First-principles data

hybrid DFT (HSE06) predicts that alpha-Ti (P6_3/mmc) (-2.4% uniaxial strain along [1-100]) has a density of states within about 0.2 eV of the Fermi level of 0.565 states/eV per atom and a mean Fermi velocity of 4.157 10⁵ m/s.
rVV10 predicts that Sn2ZrF8 (C2/m) (-2.4% biaxial strain in the (001) plane) has a lowest optical phonon at the zone centre (negative if imaginary) of 42.92 cm⁻¹.
In the lab, Ti3InN (Pm-3m) shows a = 4.19 Å (perovskite) and a density of 6.15 g/cm³ (cubic, X-ray density). DFT (r2SCAN) gives inverse perovskite Ti3InN a lattice constant a of 4.182 Å, a density of 6.186 g/cm³ and a mean distance to the nearest neighbour of 2.264 Å.
DFT (r2SCAN) predicts that KSrRhH6 (F-43m) (+3% biaxial strain in the (110) plane, other dimensions held) (remark: without LO-TO splitting) has a highest zone-center phonon of 1885 cm-1.
N12 gives La3NOSeS (Cm) a theoretical band gap of 1.98 eV.
DFT (LDA) gives Heusler MnCo2Si (Fm-3m) (remark: without LO-TO splitting) a highest zone-center phonon of 330 cm-1.
DFT (r2SCAN) gives ZrAuGa (P6_3/mmc) a formation energy of -0.64 eV/atom.
PET-OMAD-S+D3(BJ) (machine-learned potential) predicts that GaBr (C2/m) has a lowest optical phonon at the zone centre (negative if imaginary) of 40.26 cm⁻¹.
optB88-vdW gives CdBi4Sb4Se (R3m) (remark: doubtful: it includes the strain energy of another functional's geometry) a formation energy of 0.04 eV/atom.
PET-OMAD-S (machine-learned potential) gives InAl4PAs4 (Cm) an elastic Debye temperature of 342.9 K.
DFT (r2SCAN) predicts that Ti6Li2ZnSn3 (C2/m) has a density of states within about 0.4 eV of the Fermi level of 0.892 states/eV per atom, a shear modulus (Hill average) of 52.70 GPa, a Young's modulus (Hill average) of 133.9 GPa, a highest zone-centre vibration of the computed cell of 420.1 cm⁻¹, an energy of mixing from Ti2ZnSn and Ti2LiSn in the P4/mmm structure of -4.375 meV/atom and a Poisson's ratio (Hill average) of 0.270.
hybrid DFT (HSE06) gives MgHfN2 (P3m1) a theoretical smallest direct gap of 4.441 eV.
PET-OMat-S (machine-learned potential) gives BeGePAs (I2_12_12_1) a bulk modulus of 75 GPa.
DFT (PBEsol) predicts that Ba2BO3Br (P-3m1) has a static dielectric constant of 9.4.
DFT (r2SCAN) gives TiNb5 (Cmmm) (at 10 GPa) a volume of 16.9 Å³/atom.
r2SCAN+D4 predicts that CuBC4N4 (P-43m) (-4.5% uniaxial strain along [001]) has an energy relative to the unstrained cell of 1.112 meV/atom and a uniaxial stress, positive in tension of -0.482 GPa.